Calculated properties

According to vdW-DF-cx, trigonal ScLi₃As₂ (space group P-3m1) has a density of states within about 0.2 eV of the Fermi energy of 0.058 states/eV per atom.

According to optPBE-vdW, PbCu3O4 (space group Pc) has a density of states within about 0.4 eV of the Fermi energy of 0.710 states/eV per atom, a spin polarization near the Fermi level of -13.76 % and a largest on-site spin moment of 0.299 μB.

According to PBEsol, tetragonal Ga₄V₂Sc (space group I4/mmm) has a density of states within about 0.2 eV of the Fermi energy of 0.521 states/eV per atom, a polycrystalline shear modulus in the Voigt-Reuss-Hill approximation of 88.96 GPa, an E_Hill of 218.1 GPa, an elastic stiffness constant C11 of 226.6 GPa, an elastic stiffness constant C12 of 116.0 GPa and an elastic stiffness constant C13 of 64.87 GPa.

At the HSE06 level, tetragonal CdSrO₂ (space group P4/mmm) shows a calculated VBM–CBM gap of 1.3 eV.

At the WC level, TiWAl6 (space group C2/m) shows a density of states within about 0.2 eV of the Fermi energy of 0.238 states/eV per atom.

At the rev-vdW-DF2 level, Ti3S4SeTe (space group P3m1) shows a cell volume per atom of 20 Å³ per atom.

According to PBEsol, orthorhombic TaNiBa₄O₈ (space group Cmmm) has a largest on-site spin moment of 0.808 μB.

According to PBEsol0, monoclinic IrBa₃O₆ (space group C2/m) (+2.4% biaxial strain in the (010) plane) has a largest on-site spin moment of 1.710 μB.

At the r2SCAN level, CsInSe2 (space group C2/c) shows a harmonic average of the effective mass of holes over crystal directions of 1.333 m0, a polycrystalline shear modulus in the Voigt-Reuss-Hill approximation of 5.45 GPa, an E_Hill of 14.19 GPa, a polycrystalline Poisson's ratio ν (Hill average) of 0.302 and a polycrystalline longitudinal elastic wave velocity vl of 2.096 km s⁻¹.

According to SCAN, PbTaNO2 (space group P4/mmm) (on the lattice of BaTaNO2) has a harmonic average of the effective mass of holes over crystal directions of 0.365 m0.

At the PET-OMat-S (machine-learned potential) level, monoclinic TlLa₂NaS₄ (space group P2/m) shows a polycrystalline shear modulus in the Voigt-Reuss-Hill approximation of 20.30 GPa, an E_Hill of 51.85 GPa, a polycrystalline Poisson's ratio ν (Hill average) of 0.277, a polycrystalline longitudinal elastic wave velocity vl of 3.753 km s⁻¹, a transverse elastic wave velocity in the polycrystal of 2.083 km s⁻¹ and a Debye temperature from elastic wave velocities of 227.2 K.

According to r2SCAN, Mn23C6 (space group Fm-3m) (at 1.5 GPa) (remark: doubtful) has a magnetic moment of 1.0 μB/atom.

At the r2SCAN level, tetragonal Hg₃CdTe₄ (space group I-42m) (-2% biaxial strain in the (100) plane) shows a cell parameter along the c axis of 12.88 angstrom, a D_calc of 7.268 g/cm³, a ⟨dNN⟩ of 2.831 angstrom, a minimum first-shell coordination distance d_min of Hg of 2.834 angstrom, a longest Hg–neighbour distance in the first coordination sphere of 2.837 angstrom and a perpendicular strain ε⊥ along the (100) normal of 2.729 %.

At the r2SCAN+rVV10 level, quaternary Heusler CoFeCrGe (+0.8% biaxial strain in the (001) plane) shows a calculated VBM–CBM gap of 0.0 eV.

According to PET-OMat-S (machine-learned potential), trigonal Cu₃LaP₂ (space group P-3m1) has a lowest zone-center optical phonon frequency (negative if imaginary) of 86.78 1/cm.

At the AM05 level, trigonal BiLaO₃ (space group P-3m1) shows a calculated Eg^dir of 2.500 eV.

At the PBEsol level, tetragonal CrAs (space group I4₁md) shows a reflectance R at λ = 589 nm of 45.15 %, a refractive index at 589 nm of 3.217, a refractive index at 193 nm of 1.662 and a 193 nm extinction coefficient of 2.799.

According to PBEsol+D3(BJ), rhombohedral Ag₃NO₃Se (space group R3c) (remark: doubtful: it includes the strain energy of another functional's geometry) has an E_f of 0.0 eV atom⁻¹.

According to LDA, tetragonal Ga₄Cu₄Pd₄Ti₂ZrHf (space group I-42m) has a density of states within about 0.4 eV of the Fermi energy of 0.435 states/eV per atom.

According to PBEsol, Ru2PtAgAl6 (space group Amm2) has an E_f of -0.6 eV atom⁻¹.

According to HSE06+BSE, Na2AgPS4 (space group I-4) (on the lattice of Na2AgAsS4) has an EB of the lowest-lying direct exciton of 0.436 eV.

At the PBEsol level, tetragonal Cr₂YSi₂ (space group I4/mmm) (-1% biaxial strain in the (001) plane) shows a density of states within about 0.2 eV of the Fermi energy of 0.440 states/eV per atom, a largest on-site spin moment of 1.776 μB, an E(ε) − E(0) of 2.354 meV/atom and a half-trace of the in-plane stress tensor (compression negative) of -2.337 GPa.

At the LDA level, rhombohedral NaNCO (space group R3m) (at 12 GPa) shows a mean electronic dielectric constant ε∞ of 2.473, a long-wavelength refractive index n∞ averaged over polarisation directions of 1.573, an optical anisotropy Δn (ne − no) of 0.277 and a lowest zone-center optical phonon frequency (negative if imaginary) of 189.7 1/cm. Measurements on NaNCO (F5_1 type, R3m) at ambient pressure find a refractive index of 1.389 (at 589 nm, in the basal plane).

According to rev-vdW-DF2, In3Se2S (space group P3m1) (at 3 GPa) has a compression modulus of 47 GPa.